Simulation summary

| Formula | Space group | Case | Theory | Remark | Substitution energy [eV] |
|---|---|---|---|---|---|
| Ti5Ge3 | P63/mcm | Co substituting for Ge, 1 in 12 | HSE06 hybrid DFT | - | 2.70 |
| monoclinic VO₃ | C2/m | substitutional N on the O site (N_{O}) (site 4 of 6), substituted fraction x = 1/24 | rVV10 | - | 4.51 |
| cubic silver tetracyanoborate | P4̄3m | substitutional Cl on the C site (Cl_{C}), substituted fraction x = 1/12 | r2SCAN meta-GGA | - | 2.79 |
| LaPdGa5 | P4/mmm | Sr substituting for La, 1 in 4 | r²SCAN+SOC | doubtful: it includes the strain energy of another functional's geometry | 1.13 |
| cubic Ti₆Ir₇Al₁₆ | Fm3̄m | substitutional Zn on the Al site (Zn_{Al}) (13-fold site), substituted fraction x = 1/16 | DFT-LDA | doubtful: it includes the strain energy of another functional's geometry | 1.06 |
| In4AlAs3Sb2 | R3m | Te substituting for Sb (next to 4 In), 1 in 8 | PET-OMat-S (machine-learned potential) | - | -0.51 |
| orthorhombic strontium hafnate | Cmcm | substitutional Ag on the Sr site (Ag_{Sr}) (4-fold site), substituted fraction x = 1/8 | optB88-vdW | doubtful: it includes the strain energy of another functional's geometry | 7.79 |
| trigonal IrGe₄ | P3₁21 | substitutional Zn on the Ge site (Zn_{Ge}) (site 2 of 3), substituted fraction x = 1/24 | DFT (PBEsol) | - | 0.66 |
| CaPd2Sn | P63/mmc | Zn substituting for Sn, 1 in 8 | SevenNet-l3i5 (machine-learned potential) | - | 0.50 |
| AgCuZnSiTe4 | I-4 | B substituting for Si, 1 in 4 | SG4 | - | 1.09 |
| α-As2Te3 | C2/m | Mo substituting for Te (site 1 of 3), 1 in 18 | DFT-LDA | doubtful: it includes the strain energy of another functional's geometry | 2.25 |
| CaIrPtSi2 | Cmme | Ru substituting for Ir, 1 in 6 | DFT-LDA | doubtful: it includes the strain energy of another functional's geometry | 0.60 |
| HfZrTi₂S₈ | - | substitutional Sn on the Ti site (Sn_{Ti}) in a sheet, substituted fraction x = 1/6 | optB88-vdW | doubtful: it includes the strain energy of another functional's geometry | 3.88 |
| MoCuAl4 | P4/mmm | Cr substituting for Mo, 1 in 4 | r2SCAN meta-GGA | - | 0.05 |
| tetragonal TiMoAl₄ | I4̄m2 | substitutional Mn on the Mo site (Mn_{Mo}), substituted fraction x = 1/4 | DFT (PBEsol) | - | -0.05 |
| trigonal WMoAl₂N₄ | P3m1 | substitutional C on the N site (C_{N}) (next to 4 Al), substituted fraction x = 1/16 | PET-OMat-S+D3(BJ) (machine-learned potential) | - | 4.32 |
| triclinic Ba₅Sr₄Ca₄ | P1̄ | substitutional Y on the Sr site (Y_{Sr}), substituted fraction x = 1/8 | BEEF-vdW | - | 0.73 |
| tetragonal Ba₂Nb₅O₉ | P4/mmm | substitutional In on the Nb site (In_{Nb}) (5-fold site), substituted fraction x = 1/10 | DFT-LDA | doubtful: it includes the strain energy of another functional's geometry | 2.86 |
| orthorhombic indium monosulfide | - | substitutional Pd on the S site (Pd_{S}), substituted fraction x = 1/16 | r2SCAN meta-GGA | doubtful: it relaxed to a cell whose proportions differ from the given one's by over 8% | 1.83 |
| triclinic Pb₆SSe₂Te₃ | P1 | substitutional Sb on the Te site (Sb_{Te}) (site 2 of 3), substituted fraction x = 1/6 | DFT (PBEsol) | doubtful | 1.19 |
| monoclinic ZnTiSiO₅ | Cc | substitutional Al on the Si site (Al_{Si}), substituted fraction x = 1/4 | r2SCAN meta-GGA | - | 2.40 |
| trigonal CsGeBiBr₆ | P312 | substitutional S on the Br site (S_{Br}), substituted fraction x = 1/18 | PET-OMat-S (machine-learned potential) | - | 1.56 |
| C15 TiCo2 | Fd-3m | Ca substituting for Co, 1 in 16 | r²SCAN+rVV10 | doubtful: it includes the strain energy of another functional's geometry | 4.15 |
| α′-gallium sesquisulfide | Cc | substitutional Rh on the Ga site (Rh_{Ga}) (site 2 of 2), substituted fraction x = 1/12 | PET-OMat-S (machine-learned potential) | - | 2.59 |